La7ZnP2 (space group #26); r²SCAN+rVV10; volume per atom: 30.1 Å^3/atom
Na3Pu3SnSe8 (space group #166); r²SCAN+rVV10; zz component of the Na electric-field-gradient tensor in its principal axis system: -0.11 ×10²¹ V/m²; quadrupole asymmetry parameter for sodium: 0.40; magnitude of the Na quadrupole coupling constant: 0.284 MHz; highest-frequency Na NQR line: 0.146 MHz; zz component of the Sn electric-field-gradient tensor in its principal axis system: -2.08 ×10²¹ V/m²; quadrupole asymmetry parameter for tin: 0.00
ScNbRu2 (space group #123); r2SCAN; Drude plasma frequency: 3.85 eV; √⟨v_F²⟩: 6.26 ×10⁵ m/s; bulk resistivity × electron mean free path: 21.9 ×10⁻¹⁶ Ω m²; minimum plasma frequency: 3.38 eV; ħω_p (max): 4.06 eV; ρλ product along the best axis: 20.2 ×10⁻¹⁶ Ω m²
Ni(NH3)2Br2 (space group #12); r²SCAN+U+rVV10; Pugh's ratio B/G: 1.94; longitudinal sound velocity: 3.44 km s⁻¹; transverse acoustic velocity: 1.90 km s⁻¹; average elastic wave velocity vm: 2.12 km s⁻¹; θD: 277 K; lower limit of lattice thermal conductivity: 0.78 W/m·K
Ca3MnTa3N8 (space group R-3m); r2SCAN; Drude plasma frequency: 2.69 eV; √⟨v_F²⟩: 4.51 ×10⁵ m/s; bulk resistivity × electron mean free path: 32.4 ×10⁻¹⁶ Ω m²; minimum plasma frequency: 1.81 eV; ħω_p (max): 3.04 eV; ρλ product along the best axis: 26.0 ×10⁻¹⁶ Ω m²
Ti4In3Al (space group P4/mmm); r2SCAN; dNN(Ti–Al): 2.81 Å; minimum In–In interatomic distance: 2.94 Å; minimum Ti–Ti interatomic distance: 2.94 Å
Ti3Fe8Si (space group #160); r2SCAN; ρλ figure of merit along the worst transport axis: 17.5 ×10⁻¹⁶ Ω m²; spin polarization of the current: 0.0 %
Co2AuTe4 (space group #227); r2SCAN; number of 5p electrons per tellurium atom in filled states: 4.2; occupied Te 5p band centre relative to EF: -3.62 eV